Computed values

GGA-PBEsol run on Al2InNP2 (P3m1) finished: atomic volume = 18 Å³/atom
r²SCAN run on Ge2Si4Ta2W (C2) finished: average DOS within approximately ±0.2 eV of the Fermi level = 0.280 states/eV per atom
GFN1-xTB (tight binding) run on NbS2, 2D slab finished: average DOS within approximately ±0.2 eV of the Fermi level = 1.477 states/eV per atom, mean in-plane stiffness (2D Young's modulus) = 49.09 N/m
DFT-LDA run on Hf5N6Zr (P2/m) finished: average DOS within approximately ±0.4 eV of the Fermi level = 0.291 states/eV per atom